DFT results

HSE06 run on VMg4O5 (space group I4/m), spins 120° spiral finished: highest spin moment of any atom = 2.624 Bohr magnetons, ΔE vs. the state converged from a ferromagnetic initial guess = -31.39 meV per V atom